Simulation summary

With PBE, we obtain for cubic Sn3SiC4 (space group P-43m) ((001) plane strained biaxially by +2.4%) a mass per unit volume of 5.936 g cm⁻³, a mean nearest-neighbour distance of 2.053 Å, a minimum first-shell distance around Si of 1.959 Å, a longest Si–X distance (X = first-shell neighbor) of 1.959 Å and a perpendicular strain ε⊥ along the (001) normal of -2.079 %. As measured, SnO2 (cassiterite, P42/mnm) has a density of 7 g/cm³ (synthetic). Calculations on anatase-type tin(IV) oxide with PBEsol yield a mass per unit volume of 6.069 g cm⁻³, a mean nearest-neighbour distance of 2.063 Å, a unit-cell parameter a of 4.012 Å, a c lattice constant of 10.25 Å and a Sn-site bond length averaged over the 5 nearest neighbours of 2.066 Å. Calculations on orthorhombic FePtB2 (space group Pmc2_1) with PBEsol yield a mass per unit volume of 12.45 g cm⁻³, a mean nearest-neighbour distance of 1.983 Å, a unit-cell parameter a of 3.182 Å, a unit cell dimension b of 4.110 Å, a c lattice constant of 5.561 Å and a Pt-site bond length averaged over the 7 nearest neighbours of 2.265 Å. With PBEsol, we obtain for trigonal In2GaAlN4 (space group P3m1) (P3m1 site ordering, fraction of unlike pairs = 10%) a mass per unit volume of 6.032 g cm⁻³, a mean nearest-neighbour distance of 1.992 Å, a unit-cell parameter a of 3.336 Å and a c lattice constant of 21.84 Å. Calculations on cubic Mg4Se3S (space group Pm-3m) with PBE yield a mass per unit volume of 3.780 g cm⁻³, a mean nearest-neighbour distance of 2.719 Å, a unit-cell parameter a of 5.438 Å and a Mg-site bond length averaged over the 6 nearest neighbours of 2.719 Å. Calculations on trigonal Ga3Al5N8 (space group P3m1) (P3m1 site ordering, fraction of unlike pairs = 12%) with PBEsol yield a mass per unit volume of 4.383 g cm⁻³, a mean nearest-neighbour distance of 1.908 Å, a unit-cell parameter a of 3.139 Å and a c lattice constant of 20.25 Å. Calculations on cubic LiPF4 (space group P-43m) with PBEsol yield a mass per unit volume of 2.339 g cm⁻³, a mean nearest-neighbour distance of 1.849 Å, a unit-cell parameter a of 4.324 Å and a P-site bond length averaged over the 4 nearest neighbours of 1.837 Å. Calculations on trigonal TaVS2Se2 (space group P3m1) with PBE+D3(BJ) yield a mass per unit volume of 6.582 g cm⁻³, a mean nearest-neighbour distance of 2.454 Å, a unit-cell parameter a of 3.300 Å, a c lattice constant of 12.14 Å and a V-site bond length averaged over the 6 nearest neighbours of 2.437 Å. Calculations on Li2Pb5 (space group P4/mbm) with r2SCAN yield a mass per unit volume of 9.267 g cm⁻³, a mean nearest-neighbour distance of 3.143 Å, a unit-cell parameter a of 10.69 Å, a c lattice constant of 3.293 Å and a Pb-site bond length averaged over the 10 nearest neighbours of 3.271 Å. Calculations on hexagonal W3MoTe8 (space group P-6m2) with rVV10 yield a mass per unit volume of 8.679 g cm⁻³, a mean nearest-neighbour distance of 2.767 Å, a unit-cell parameter a of 3.597 Å, a c lattice constant of 28.49 Å and a Te-site bond length averaged over the 3 nearest neighbours of 2.767 Å. Calculations on orthorhombic LaSc2F9 (space group Cmmm) with PBEsol yield a mass per unit volume of 2.888 g cm⁻³, a mean nearest-neighbour distance of 2.047 Å, a unit-cell parameter a of 5.957 Å, a unit cell dimension b of 17.97 Å, a c lattice constant of 4.295 Å and a La-site bond length averaged over the 6 nearest neighbours of 2.271 Å. Calculations on Mg3CdO4 (space group Pm-3m) with PBEsol yield a mass per unit volume of 4.875 g cm⁻³, a mean nearest-neighbour distance of 2.198 Å, a unit-cell parameter a of 4.395 Å and a Mg-site bond length averaged over the 6 nearest neighbours of 2.198 Å. Experiment gives PtIn2 (Fm-3m) a density of 10.94 g/cm³ (damiaoite, given as specific gravity) and a = 6.353 Å (fluorite). With PBE, we obtain for cubic PtIn2 (space group Fm-3m) a mass per unit volume of 10.46 g cm⁻³, a mean nearest-neighbour distance of 2.797 Å, a unit-cell parameter a of 6.460 Å and an In-site bond length averaged over the 4 nearest neighbours of 2.797 Å. Measurements on ZnSiAs2 (chalcopyrite, I-42d) find a density of 4.7 g/cm³. Calculations on trigonal zinc silicon diarsenide (space group P3m1) with LDA yield a mass per unit volume of 4.817 g cm⁻³, a mean nearest-neighbour distance of 2.347 Å, a unit-cell parameter a of 3.886 Å, a c lattice constant of 6.413 Å and a Zn-site bond length averaged over the 4 nearest neighbours of 2.371 Å. With PBEsol, we obtain for tetragonal Ga3As2Sb (space group I-4m2) a mass per unit volume of 5.412 g cm⁻³, a mean nearest-neighbour distance of 2.499 Å, a unit-cell parameter a of 4.126 Å, a c lattice constant of 17.33 Å and a Ga-site bond length averaged over the 4 nearest neighbours of 2.520 Å. Calculations on orthorhombic ScB3N4 (space group Imm2) with r2SCAN+D3(BJ) yield a mass per unit volume of 2.622 g cm⁻³, a mean nearest-neighbour distance of 1.516 Å, a unit-cell parameter a of 2.647 Å, a unit cell dimension b of 12.57 Å, a c lattice constant of 5.080 Å and a Sc-site bond length averaged over the 3 nearest neighbours of 1.837 Å. Calculations on cubic Pb2LaNbO6 (space group Fm-3m) with PBEsol yield a mass per unit volume of 7.823 g cm⁻³, a mean nearest-neighbour distance of 2.220 Å, a unit-cell parameter a of 8.573 Å and a Pb-site bond length averaged over the 12 nearest neighbours of 3.036 Å. Calculations on hexagonal Ir2GaPb (space group P-6m2) with PBE yield a mass per unit volume of 14.29 g cm⁻³, a mean nearest-neighbour distance of 2.639 Å, a unit-cell parameter a of 3.929 Å, a c lattice constant of 5.748 Å and a Pb-site bond length averaged over the 6 nearest neighbours of 2.764 Å. With PBE, we obtain for hexagonal ZrSiC2 (space group P6_3mc) a mass per unit volume of 4.415 g cm⁻³, a mean nearest-neighbour distance of 1.962 Å, a unit-cell parameter a of 3.376 Å, a c lattice constant of 10.92 Å and a Zr-site bond length averaged over the 4 nearest neighbours of 2.150 Å. With PBE, we obtain for cubic Sr2ZnMoO6 (space group Fm-3m) ((110) plane strained biaxially by -2%) a mass per unit volume of 5.705 g cm⁻³, a mean nearest-neighbour distance of 2.097 Å, a minimum first-shell distance around O of 1.905 Å, a longest O–X distance (X = first-shell neighbor) of 2.085 Å and a perpendicular strain ε⊥ along the (110) normal of 1.733 %. Calculations on monoclinic Li5NbO5 (space group C2/m) with PBEsol yield a mass per unit volume of 3.261 g cm⁻³, a mean nearest-neighbour distance of 1.958 Å, a unit-cell parameter a of 9.645 Å, a unit cell dimension b of 4.006 Å, a c lattice constant of 5.777 Å and an angle between the a and c axes of the conventional cell of 108.7 °. Calculations on trigonal CaMg2PBi (space group P3m1) with PBEsol yield a mass per unit volume of 4.347 g cm⁻³, a mean nearest-neighbour distance of 2.754 Å, a unit-cell parameter a of 4.471 Å, a c lattice constant of 7.252 Å and a P-site bond length averaged over the 7 nearest neighbours of 2.836 Å. In the lab, SnSb (phase not stated) shows a density of 6.94 g/cm³. With PBE, we obtain for SnSb (space group P-6m2) a mass per unit volume of 7.212 g cm⁻³, a mean nearest-neighbour distance of 3.359 Å, a unit-cell parameter a of 3.359 Å, a c lattice constant of 5.666 Å and a Sn-site bond length averaged over the 12 nearest neighbours of 3.396 Å. Calculations on orthorhombic GeSiO4 (space group Pmmm) with PBE yield a mass per unit volume of 5.126 g cm⁻³, a mean nearest-neighbour distance of 1.831 Å, a unit-cell parameter a of 2.799 Å, a unit cell dimension b of 6.166 Å, a c lattice constant of 6.183 Å and a Ge-site bond length averaged over the 6 nearest neighbours of 1.881 Å.